| Crystal | Space group | Case | Theory | Remark | Result |
|---|---|---|---|---|---|
| zincblende AlP | - | molybdenum substitutional on aluminum | r²SCAN with HSE06 band edges | a charge may not be stable | lower limit of the stable charge states -1 e |
| amorphous InGaO_x (In/Ga = 3/1) | - | O atom (bonded to 3 In and 1 Ga; 2.85 Å from the defect) at an O vacancy holding two H (charge 0; as two H on metals; the missing O was bonded to 1 In and 2 Ga; nearest metals Ga at 1.9 Å, Ga at 2.0 Å, In at 2.3 Å, In at 3.2 Å and Ga at 3.2 Å) | r2SCAN | not checked against measurements; a learned potential made the glass; with the core hole its sign may differ | initial-state O 1s core-level shift (CLS) from the mean O binding energy in the defect-free film 0.46 eV; initial-state contribution to the O 1s binding energy shift, referenced to the same atom with no defect present 0.04 eV |
| amorphous SiO2 with 4.1 OH/nm² | - | reaction O-H* + HfCp(NMe2)3 → O-Hf(C5H5)(NMe2)2* + HNMe2 (HfCp(NMe2)3 = (cyclopentadienyl)tris(dimethylamido)hafnium) at a full inhibitor layer of butyltrihydroxysilane (bound by Si(nBu)(OH)3 + H* → SiC4H11O2* + H2O; 2.8 per nm²), 1.45 nm² cell | r²SCAN+rVV10 | not checked against measurements; an unconfirmed saddle; one patch of a glass that a learned potential made; the slab has a lower form | apparent activation energy relative to the separated reactants 0.18 eV; transition-state energy relative to the adsorbed state 1.17 eV; transition-state energy difference between the inhibited and uninhibited surfaces (inhibited − uninhibited, each at its best site) 1.77 eV |
| the aqueous cleavage of the Si-Si bond of SiH2(OH)-SiH(SiH3)2 (a cluster model of silicon) by F⁻ | - | 3 further explicit waters, etchant at 1 mol/L, associative path | r²SCAN-D4/SMD//B3LYP-D4 | this method missed its lab check | Δ‡G at 25 °C (greatest increase from the reactants or any preceding local minimum) 34.9 kJ/mol; base-10 logarithm of the per-bond Eyring rate in s⁻¹ at 25 °C and an etchant concentration of 1 mol L⁻¹ 6.7 |
| IrAl intermetallic | Pm-3m | freestanding 0.43-nm-thick (111)-oriented thin film, 5 atomic layers, both faces Al-terminated, 300 K, current along [1-21] | PBEsol on rescaled r²SCAN geometries | not checked against measurements | ballistic conductance per unit width for a Fermi level shift of -0.2 eV 5.04 G₀/nm; ballistic conductance per unit width for a Fermi level shift of -0.1 eV 4.87 G₀/nm; ballistic conductance per unit width for a Fermi level shift of +0.1 eV 3.12 G₀/nm; ballistic conductance per unit width for a Fermi level shift of +0.2 eV 3.04 G₀/nm |
| β-Si3N4(0001) with 6.0 NH2 and 6.0 NH per nm² | - | C atom (in C7H13N2Zr; bonded to 3 H and N; one of 2 alike) of the adsorbed product of the step N-Zr(C5H5)(NMe2)2* + NH3 → N-Zr(C5H5)(NH2)(NMe2)* + HNMe2 (earlier: ZrCp(NMe2)3 binds at N-H and loses NMe2 as HNMe2), coverage 0.67 per nm² | r²SCAN+rVV10 | the product may have lower forms | d_min(C–H) 1.09 Å; maximum bond distance r_max(C–H) 1.10 Å; C-N bond distance 1.45 Å; vertical position with respect to the top non-H surface atom prior to adsorption 3.3 Å |
| wurtzite GaN | P63mc | Sn on Ga's site next to a vacancy of N, net spin 0 μB at charge +2 and 1 μB at charge +1 | HSE06 | from an extrapolated curve; such barriers missed their lab check, and real ones can be far lower | classical barrier for electron capture at charge state +2 (configuration-coordinate diagram) 0.00 eV; ΔE_b for e⁻ capture (Marcus), initial charge state +2 0.00 eV; non-radiative hole-capture barrier by Marcus theory, starting from charge state +1 1.14 eV |
| polar orthorhombic HfO2 | Pca21 | silver substitutional on hafnium, with the pure elements as reservoirs | rev-vdW-DF2 with HSE06 band edges | not checked against measurements | E_form (E_F at midgap) 9.97 eV; most stable charge state with the Fermi level at midgap -3 e |
| amorphous In-Ga-Zn-O (In:Ga:Zn = 4:2:3) | - | Ga atom (with a share of the trapped electrons; neighbours O at 1.87, 1.94, 1.97 and 2.32 Å; nearest metal In at 2.78 Å; 1.45 Å from the defect) at an O vacancy (charge 0; the missing O was bonded to 2 In and 1 Ga; nearest metals Ga at 1.4 Å, In at 1.8 Å, In at 2.3 Å, Zn at 2.7 Å and Zn at 3.4 Å) | r²SCAN ΔSCF | not checked against measurements; a learned potential made the glass | Ga 2p BE shift vs. mean Ga BE of the defect-free film -0.41 eV |
| bare Al(111) following chlorine adsorption, 14.5 × 10¹⁴ cm⁻² Cl added | - | removal of one surface atom as AlCl(g), 0.83 nm² cell | r²SCAN+rVV10 | not checked against measurements; a rebuilt layer, which a real surface needn't reach; an upper bound | removal energy of the most easily removed site found, with surface species providing any ligands 2.60 eV |
| Ti segregated at the Σ3 (112)[1-10] symmetric tilt grain boundary in fcc Cu | - | one solute atom per 0.63 nm² | r2SCAN | not checked against measurements | solute segregation energy at the fracture surface, lowest-energy site of both surfaces, relative to a substitutional site in bulk Cu (negative means attraction to the surface) -0.11 eV |
| AlCl2F adsorbed on Al/Ni-terminated NiAl(110) | - | - | detailed balance with unit sticking on RPBE//rev-vdW-DF2 | the same calculation in rev-vdW-DF2 missed its lab check on binding energies | log10 of the rate constant for desorption in s⁻¹ at 200 °C 7.7; log10 of the rate constant for desorption in s⁻¹ at 300 °C 9.3; log10 of the rate constant for desorption in s⁻¹ at 400 °C 10.3 |
| Si-Br bond scission by HF in the halogen-etched Si model cluster Si(SiH3)3-Br in water | - | 3 further explicit waters, etchant at 1 mol/L, associative path | ωB97M-V/C-PCM//B3LYP-D4 | this method missed its lab check | G_rel of the reactant complex (RC) at 25 °C, with the infinitely separated reactants set to zero 32.0 kJ/mol; relative Gibbs free energy of TS1 (Si-F bond forming and 2 H transfers, 25 °C, separated reactants set to zero) 40.6 kJ/mol; free energy ΔG of the reaction intermediate referenced to infinitely separated reactants (adduct, 25 °C) 6.7 kJ/mol; Gibbs free energy change from the separated reactants to the product complex at 25 °C -3.3 kJ/mol |
| stack of α-In2Se3-type In2S3 (fourfold side down), α-In2Se3-type In2S3 (fourfold side down) and α-In2Se3-type In2S3 (fourfold side up) (bottom to top) in AbBcA BaAcB AcBbA stacking | - | sites lettered from the bottom, anions in capitals | rev-vdW-DF2 with spin-orbit coupling | not checked against measurements; rough, as the gap is nearly or fully closed | avg. ESP at layer 2 atoms minus avg. ESP at layer 1 atoms (bottom-up numbering) -1121.1 mV; avg. ESP at layer 3 atoms minus avg. ESP at layer 2 atoms (bottom-up numbering) 82.0 mV |
| HfO2 (polar orthorhombic Pca2₁) doped with Bi on 12.5% of the cation sublattice and charge-balanced by vacancies on 3.12% of O sites | - | stress-free, one quasi-random Hf28Bi4O62 cell, uniform polarization reversal through the tetragonal structure | HSE06 on r²SCAN+rVV10 geometries | not checked against measurements | transition-state energy for polarization switching, relative to the initial polar state 68.3 meV per formula unit |
| pre-reaction complex of the gas-phase protolysis HfF4 + HCOOH → Hf(HCOO)F3 + HF | - | singlet | ωB97X-D3(BJ) | - | distance between the Hf and F atoms whose bond is broken in the reaction 1.99 Å; Mayer bond order of the Hf–F bond broken in the reaction 0.73; distance between the H and O atoms whose bond is broken in the reaction 1.00 Å; Mayer bond order of the H–O bond broken in the reaction 0.88; Hf–O separation for the bond created by the reaction 2.30 Å; Mayer bond order of the Hf–O bond formed in the reaction 0.33 |